Calculated properties

Formula & Space group & System & Functional & Remark & Result \\
\hline
Co atom inserted into amorphous ZnSnO$_{3}$ & - & q = +2, mean over supercells & r2SCAN & a learned potential made the glass; charge or spin leaves the guest in some cells & Bader charge of Co in the initial state of the migration 1.42 e; total spin magnetic moment at the initial NEB endpoint 3 Bohr magnetons; distance from Co to its nearest atom at the start of migration 1.88 angstrom; strain energy of the amorphous host at the initial state of the hop 3.48 eV \\
one Hf atom on free-standing monolayer 1H-WSe2 with a vacancy of one W and all its six Se neighbours & - & - & rev-vdW-DF2 on r2SCAN+rVV10 geometries & the same calculation in r2SCAN+rVV10 missed its lab check; includes a lasting relaxation of the sheet; the empty opening is metastable & −ΔE$_{ads}$ at the most stable site, relative to the free atom 8.69 eV; energy of the lowest-energy site referenced to the adatom on the pristine sheet -7.05 eV \\
a 5-atom Al cluster on β-Si3N4(10-10) with 4.5 NH2 and 4.5 NH per nm² & - & lowest form found, unreacted with the surface & PBEsol & the same calculation in r2SCAN+rVV10 missed its lab check & energy per atom relative to the bulk metal 1.34 eV; binding energy per atom relative to free atoms (positive = bound) 2.47 eV; fragmentation energy into adsorbed clusters of 3 and 2 atoms 1.99 eV \\
a-InGaZnO (In:Ga:Zn = 2:1:2) & - & O atom (bonded to 4 Zn; 3.72 Å from the defect) at an O vacancy (charge +2; the missing O was bonded to 1 In and 3 Zn; nearest metals Zn at 1.9 Å, Zn at 2.4 Å, Zn at 2.4 Å, In at 2.6 Å and Zn at 3.1 Å) & LAK on r2SCAN geometries & such values missed their lab check; a learned potential made the glass & ¹⁷O quadrupole coupling constant (C_Q) -1.88 MHz \\
amorphous indium-zinc oxide (1:1 In:Zn) & - & O atom (bonded to 1 In and 2 Zn; to 2 In and 2 Zn without the defect; 3.81 Å from the defect) at interstitial H (charge -1; as a hydroxyl; nearest metals Zn at 2.4 Å, Zn at 2.5 Å, Zn at 2.8 Å, Zn at 2.8 Å and Zn at 2.8 Å) & r2SCAN & not checked against measurements; a learned potential made the glass; it may ionize in a larger cell; metals trap two of the electrons, and in HSE06 such forms are almost never as stable as charge +1; without the cell's charged background, about 0.2 eV higher per unit of positive charge; with the core hole its sign may differ & initial-state O 1s binding energy relative to the average for oxygen in the defect-free film -0.18 eV; initial-state contribution to the O 1s binding energy shift, referenced to the same atom with no defect present -0.32 eV \\
amorphous GeS2 & - & one CO2 molecule, at one cell's bottleneck, in a ring of 10 Ge and 10 S atoms, centred 2.76 Å from the nearest atom of the undisturbed glass, closest contact O to S 2.96 Å, at the transition state & r2SCAN+rVV10 & a learned potential made the glass & highest harmonic frequency of the guest (host atoms fixed) 2400 cm⁻¹; 2nd highest harmonic frequency of the guest (host atoms fixed) 1350 cm⁻¹; 3rd highest harmonic frequency of the guest (host atoms fixed) 630 cm⁻¹; 4th largest harmonic wavenumber of the guest species with the host immobilized 620 cm⁻¹; 5th largest harmonic wavenumber of the guest species with the host immobilized 160 cm⁻¹; 6th largest harmonic wavenumber of the guest species with the host immobilized 110 cm⁻¹ \\
a-InGaZnO (In:Ga:Zn = 3:2:1) & - & Ga atom (bonded to 4 O; 3.70 Å from the defect) at interstitial H (charge -1; as H on metal; nearest metals Zn at 1.7 Å, In at 1.8 Å, In at 2.6 Å, In at 3.3 Å and Ga at 3.7 Å) & HSE06 on r2SCAN geometries & such values missed their lab check; a learned potential made the glass; usually not the lowest form at this charge & nuclear quadrupole coupling constant C_Q of ⁷¹Ga 22.7 MHz \\
α-Al2O3 & R-3c & C on O's site next to La on Al's site, charge 0, atom: Al with 4 O at 1.76 to 2.19 Å and 1 C at 1.91 Å, 1.9 Å from the defect & r2SCAN ΔSCF & such values missed their lab check, which had only other elements & Al 2p binding energy shift with respect to the pristine bulk -0.84 eV; Al 2p initial-state CLS vs. defect-free bulk -0.65 eV; screening contribution to the Al 2p binding-energy shift with respect to the pristine crystal -0.19 eV \\